| formula | symmetry | case | method | remark | result |
|---|---|---|---|---|---|
| β-gallium(III) oxide | - | substitutional Hf impurity at the Ga site complexed with a substitutional Li impurity at the Ga site, energetically preferred configuration in each charge state | HSE | not checked against measurements | V_rel (q = 0) 10.7 Å^3 |
| a-InGaZnO (In:Ga:Zn = 1:2:1) | - | Zn atom (bonded to 4 O; 2.40 Å from the defect) at interstitial H (charge -1; as a hydroxyl; nearest metals Zn at 2.3 Å, Zn at 2.4 Å, Zn at 2.6 Å, Ga at 2.8 Å and Ga at 3.5 Å) | r²SCAN | such values missed their lab check; a learned potential made the glass; metals trap two of the electrons, and in HSE06 such forms are almost never as stable as charge +1; includes a lasting rearrangement of the glass; the sign means little, as η is near 1 | C_Q(⁶⁷Zn) -20.5 MHz; EFG tensor asymmetry 0.99 |
| O vacancy near the amorphous ZrO2/amorphous Al2O3 interface | - | 0.6 Å into the amorphous ZrO2 from interface 1, total charge 0, reaction: the O vacancy + H2 → 2 H on its cations | HSE | one path at one site in one model; the H2 is bound to the site; an end point may not be fully relaxed; the start is hardly a minimum; the climb out of an intermediate well exceeds this barrier; more than one step, with one saddle converged; not checked against measurements | forward energy barrier 0.02 eV |
| self-standing CeO2(111) film of 6 cationic layers derived from the bulk Fm-3m fluorite structure | - | 1×2 lateral cell (102 Å²), no adsorbates, 1 substitutional Hf at Ce sites, dopants in the subsurface cation layer | r2SCAN+rVV10 | not checked against measurements | mean change on doping in the bond vectors of cation layer 1, counted from the face near the dopants 0.03 angstrom; mean change on doping in the bond vectors of cation layer 2, counted from the face near the dopants 0.05 angstrom; mean change on doping in the bond vectors of cation layer 3, counted from the face near the dopants 0.02 angstrom; mean change on doping in the bond vectors of cation layer 4, counted from the face near the dopants 0.01 angstrom; mean change on doping in the bond vectors of cation layer 5, counted from the face near the dopants 0.00 angstrom; mean change on doping in the bond vectors of cation layer 6, counted from the face near the dopants 0.00 angstrom |
| initially clean InP(110) after adsorption of 16.3 Br atoms per nm² | - | removal of one surface atom as InBr3(g), surface area of 1.47 nm² per cell | rev-vdW-DF2//r2SCAN+rVV10 | not checked against measurements; a lower structure may exist; a rebuilt layer, which a real surface needn't reach; an upper bound | energy required for removal at the least strongly held site found, any ligands being taken from the surface 1.04 eV |
| H at a subsurface interstitial site of the Al-terminated γ-phase TiAl(110) surface | - | indices of the four-atom cell, the most weakly bound atom of an adsorbed layer of 10.2 H atoms/nm² (7 per cell), with the others left on the surface, most stable site 2.15 to 5 Å deep | r2SCAN+rVV10 on rescaled rev-vdW-DF2 geometries | the same calculation in rev-vdW-DF2 missed its lab check on pure metals; the slab may have a lower magnetic state | ΔE relative to on-surface H 0.13 eV |
| individual Al adatom at the Au(111) B-step with triangular microfacets | - | - | transition-state theory on RPBE with r2SCAN+rVV10's prefactor | the same calculation in r2SCAN+rVV10 missed its lab check on barriers; the adatom is metastable, as it's lower once it enters or rearranges the surface; only a scale, as the barrier is under 3 kT | k_edge per path for hopping along the step foot (T = 25 °C) 3.3e+11 s⁻¹; k_edge per path for hopping along the step foot (T = 100 °C) 5.4e+11 s⁻¹; k_edge per path for hopping along the step foot (T = 250 °C) 9.3e+11 s⁻¹; k_edge per path for hopping along the step foot (T = 400 °C) 1.3e+12 s⁻¹ |
| individual Mg adatom at the Zn(0001) B-step with triangular microfacets | - | - | GGA-PBEsol | the same calculation in r2SCAN+rVV10 missed its lab check on metal adatoms | ΔE_ads at the bottom of the step, from the free atom (negative for exothermic adsorption) -1.643 eV |
| wurtzite GaN | P63mc | Be on Ga's site next to interstitial Be, charge +1, atom: N with 2 Be at 1.77 to 1.85 Å and 3 Ga at 2.01 to 2.05 Å, 1.8 Å from the defect | PBEsol ΔSCF on r2SCAN geometries | such values missed their lab check | N 1s core-level binding energy shift from the defect-free crystal 0.71 eV |
| B4 zinc(II) oxide | - | substitutional Ag impurity at the Zn site complexed with a substitutional N impurity at the O site, charge +2, spin 1, about Cs symmetry, nucleus: O with 1 N at 1.26 Å and 2 Zn at 2.11 Å, 1.26 Å from the atom with the most spin | DD-PBE0 on HSE06 geometries | - | ¹⁷O isotropic hyperfine coupling constant -22.6 MHz; ¹⁷O dipolar hyperfine coupling T (A∥ = a_iso + 2T) 22.5 MHz; ¹⁷O quadrupole coupling constant -7.89 MHz; site spin magnetisation (Voronoi-cell integration) 0.481 electrons |
| (001) surface of monoclinic HfO2, hydroxylated with 7.6 bridging OH per nm² | - | reaction O-H* + O-BCl2* → (O)2BCl* + HCl (later ligand exchange; following O-H* + BCl3 → O-BCl2* + HCl; the grafted B is bonded to two O of the surface), in-plane supercell area of 1.06 nm² | RPBE//r2SCAN+rVV10 | r2SCAN+rVV10 missed its lab check on barriers; a lower path may exist; the path ends above the lowest product, and the step's own rise may be far lower; the products lie above the transition state; the saddle covers only part of the step | overall ΔE‡ including the desorption step (greatest rise from any state to any that follows it) 0.82 eV |
| Ru_Si at the (103)[010] symmetric tilt grain boundary in C11b MoSi2 | - | one segregated atom for every 0.99 nm² of boundary | RPBE | not checked against measurements | Rice-Wang change in cleavage work per impurity atom (negative when embrittling), impurity at its minimum-energy site on either cleaved surface -0.27 eV |
| reaction Ir(EtCp)(cod)* → Ir(cyclo[C(CHCH3)CHCHCHCH])(cod)* + H* on Ir(211) precovered with 1.1 (EtCp) per nm² | - | 1.82 nm² cell, cod: 1,5-cyclooctadiene | rev-vdW-DF2 | this method missed its lab check on clean surfaces' barriers; the layer rearranges into a higher form than its reference, and a lower one may exist; the search may have missed a lower arrangement of the layer; any barrier to entering the layer is left out | transition-state energy relative to the gas-phase reactant -2.94 eV |
| aqueous ligand substitution [TeO(OH)2(H2O)] + C6H8O7 → [Te(C6H6O7)(OH)2(H2O)] + H2O | - | ligand, in any protonation state: citrate | ωB97M-V/C-PCM//B3LYP-D4 with no outer waters | not checked against measurements, and ωB97M-V/SMD's mean absolute error on binding constants is 9.3 log units | common logarithm of the reaction equilibrium constant at 25 °C 6.4 |
| TaC (tantalum monocarbide) | Fm-3m | free-standing (100) nanofilm (thickness 1.79 nm), 8-layer slab | PBEsol on rescaled r2SCAN geometries | this method missed its lab check on elements' work functions | electron work function 3.74 eV |
| 3C-gallium(III) phosphide | - | substitutional Si impurity at the Ga site complexed with a substitutional Te impurity at the P site, charge +1, spin 1/2, about C3v symmetry, nucleus: Ga with 4 P at 2.35 to 2.37 Å, 3.35 Å from the atom with the most spin, mean of 3 alike | PBEsol on HSE06 geometries | this charge is never the stable one; the isotropic part lacks core polarization | gallium-69 contact hyperfine constant 72.6 MHz; anisotropic part (A∥ − a_iso)/2 of the ⁶⁹Ga hyperfine interaction 0.97 MHz |
| a single Mg adatom on Pd(111) | - | - | r2SCAN+rVV10 | this method missed its lab check on metal adatoms; the slab's magnetism may be an artefact | Eb of the adatom relative to the free atom (negative = bound) -3.067 eV |
| anatase titania | I41/amd | substitutional Y impurity at the Ti site, spin magnetic moments of 1 and 0 μB in charge states 0 and -1, respectively | DD-r2SCAN | the same atoms are lower as another defect; the host also self-traps holes; from an extrapolated curve; such barriers missed their lab check, and real ones can be far lower | ΔEb for hole capture, q = -1 (classical, from potential energy curves along the configuration coordinate) 0.01 eV; Marcus barrier for hole capture in charge state -1 0.01 eV |
| pristine Cu(100) after an uptake of 7.9 Cl atoms nm⁻² | - | recoil ejection of CuCl from the surface, outward kick normal to the surface on all of CuCl including shared ligands, 8 Cu-Cu, 1 Cu-Cl, 3 Cl-Cu bonds to the surface, Cu 1.66 Å below the highest atom, A = 1.01 nm², T = 0 K | r2SCAN molecular dynamics | not checked against measurements | estimated outward kinetic energy of the ejected CuCl after a recoil of 6.533 eV 0.51 eV; estimated outward kinetic energy of the ejected CuCl after a recoil of 6.673 eV 0.85 eV |
| interstitial Au in amorphous Ru46W28N26 | - | relaxed from the largest voids, site-averaged | PBEsol on r2SCAN geometries | the same calculation in r2SCAN missed its lab check; a learned potential made the glass; other atoms move most in some hops; the glass settled further at some sites; single hops understate the barrier to diffusion | activation energy of the lowest-barrier elementary jump 2.00 eV; dissolution energy at the saddle point of the lowest-barrier hop, relative to bulk Au 2.95 eV |
| TaSi2 (tantalum disilicide) | P6222 | Ir_i migration | RPBE on r2SCAN geometries | not checked against measurements | energy barrier for migration parallel to [100] 1.94 eV; migration barrier in all three dimensions 2.25 eV; dissolution energy of Ir at the rate-limiting saddle point (reference: bulk iridium) 4.35 eV |
| In2O3 in the amorphous state | - | O atom (bonded to 4 In at 2.16 to 2.38 Å), pristine, quenched model 6 | r2SCAN with semicore states | such values missed their lab check; a learned potential made the glass | ¹⁷O NMR quadrupolar coupling parameter C_Q 2.77 MHz |
| clean Ru(0001) surface | - | band of the symmetric Ru-C stretch of CH2 bonded to C and three Ru (mixed with the skeletal bend at Ru bonded to C and 9 Ru; one mode per cell) at the reacting site after the step ZnEt2 → ZnEt* + Et*, in-plane cell area of 1.0 nm² | rev-vdW-DF2 | such values missed their lab check in r2SCAN+rVV10; the product may have lower forms | ν̃_harm 354 cm-1 |
| cubic yttria | Ia-3 | substitutional Hf impurity at the Y site complexed with a substitutional Zr impurity at the Y site, charge +1, spin 1/2, on the Y site with 6 O at a mean 2.28 Å and the Y site with 6 O at a mean 2.28 Å, about C1 symmetry, nucleus: Zr with 6 O at 2.11 to 2.26 Å, part of the defect and with the most spin | HSE | not checked against measurements | e²qQ/h (⁹¹Zr) -26.5 MHz; asymmetry parameter of the electric-field-gradient (EFG) tensor 0.68 |